Simulation summary

Compound & Symmetry & Case & Theory & Cell volume per atom [Å³/atom] \\
\hline
TiSnPtS$_6$ & R3 & at a pressure of 8 GPa & LDA & 16.8 \\